Simulation summary

Task: estimate the hybrid DFT (HSE06) result for a platinum dopant on a gold site in Mg4La2PdAu (space group Amm2, #38) (1 in 4) (remark: doubtful: it includes the strain energy of another functional's geometry).
Answer: substitution energy -1.03 eV

Q: What does HISS give for Sn substituting for Ge in Sc4Ge3 (space group I-43d) (8.33% Sn)?
A: The electronic density of states near the Fermi level (within about 0.4 eV) is 0.372 states/eV per atom.

Task: estimate the r2SCAN+SOC result for a neutral Ti-on-Mo antisite (4-fold site) in Ti5Mo5Ge3Si3 (space group Cm) (32-atom cell, from the pure elements) (remark: doubtful: it includes the strain energy of another functional's geometry).
Answer: ΔEf -0.99 eV

Task: estimate the DFT (LDA) result for a neutral Cu-on-Mg antisite in Mg2Pt5Cu (space group I4/mmm) (32-atom cell, from the pure elements) (remark: doubtful: it includes the strain energy of another functional's geometry).
Answer: ΔEf 2.08 eV